[DFT (PBEsol)] TaVMoRh in F-43m: Debye temperature from elastic wave velocities = 384.6 K
[PET-OMAD-S (machine-learned potential)] WCaSeO3 in P1: Debye temperature from elastic wave velocities = 255.1 K
[DFT (PBEsol)] LiYSe2 in P-3m1: Debye temperature from elastic wave velocities = 283.6 K
[DFT (PBEsol)] ZrMo3B4 in Pmm2: Debye temperature from elastic wave velocities = 711.1 K
[MACE-MPA-0 (machine-learned potential)] HfCa4Ba2O8 in I4/mmm: Debye temperature from elastic wave velocities = 394.0 K
[hybrid DFT (HSE06)] WRh3Al4 in Pmmm: Debye temperature from elastic wave velocities = 497.9 K
[DFT (PBEsol)] Ti2CuSn in P4/mmm: Debye temperature from elastic wave velocities = 364.9 K
[DFT (PBEsol)] ordered Ba0.25Sr0.25Ca0.5O in P4/mmm: Debye temperature from elastic wave velocities = 451.8 K